Simulation summary

PBE gives HfTaO4 [No. 166] a lattice constant a of 3.548 Å, a cell parameter along the c axis of 17.64 Å, a calculated density of 10.97 g/cc, a nearest-neighbor distance averaged over all atoms of 2.178 Å, a shortest Ta–neighbor distance in the first coordination shell of 2.173 Å and a longest Ta–X distance (X = first-shell neighbor) of 2.181 Å.
rev-vdW-DF2 predicts that PtBrCl [Cc] has a lattice constant a of 12.17 Å, a lattice constant b of 3.759 Å, a cell parameter along the c axis of 6.826 Å, a calculated density of 6.816 g/cc, a nearest-neighbor distance averaged over all atoms of 2.374 Å and a β (conventional cell) of 104.3 degrees.
PBE gives Ru5Rh [No. 25] a lattice constant a of 2.722 Å, a lattice constant b of 12.89 Å, a cell parameter along the c axis of 4.719 Å, a calculated density of 12.20 g/cc and a nearest-neighbor distance averaged over all atoms of 2.651 Å.
PBE predicts that Sc3Ga2N5 [No. 139] (ε_biax = +1.2% in the (001) plane) has a lattice constant a of 3.179 Å, a cell parameter along the c axis of 21.93 Å, a calculated density of 5.162 g/cc, a nearest-neighbor distance averaged over all atoms of 2.161 Å, a shortest Sc–neighbor distance in the first coordination shell of 2.153 Å and a longest Sc–X distance (X = first-shell neighbor) of 2.288 Å.
PBE predicts that AlIn3PAs3 [No. 6] (P = 1.5 GPa) has a lattice constant a of 5.939 Å, a lattice constant b of 4.211 Å, a cell parameter along the c axis of 8.416 Å, a calculated density of 4.948 g/cc, a nearest-neighbor distance averaged over all atoms of 2.515 Å and a shortest P–neighbor distance in the first coordination shell of 2.378 Å.
r²SCAN predicts that WHfSi2O8 [Imm2] (-1% biaxial strain in the (001) plane) has a lattice constant a of 6.161 Å, a lattice constant b of 6.181 Å, a cell parameter along the c axis of 6.067 Å, a calculated density of 7.855 g/cc, a nearest-neighbor distance averaged over all atoms of 1.793 Å and a shortest Hf–neighbor distance in the first coordination shell of 1.964 Å.
PBE gives WN2 [No. 194] (ε_[0001] = -1.2%, uniaxial) a lattice constant a of 2.944 Å, a cell parameter along the c axis of 7.701 Å, a calculated density of 12.17 g/cc, a nearest-neighbor distance averaged over all atoms of 1.630 Å, a shortest W–neighbor distance in the first coordination shell of 2.096 Å and a longest W–X distance (X = first-shell neighbor) of 2.096 Å. Experiment gives unstrained WN2 (phase not stated) a density of 7.7 g/cm³ (298 K).
r²SCAN gives W3Mo5N8 [No. 187] (P = 5 GPa) a lattice constant a of 2.834 Å, a cell parameter along the c axis of 22.90 Å, a calculated density of 11.92 g/cc, a nearest-neighbor distance averaged over all atoms of 2.151 Å, a shortest Mo–neighbor distance in the first coordination shell of 2.129 Å and a longest Mo–X distance (X = first-shell neighbor) of 2.206 Å.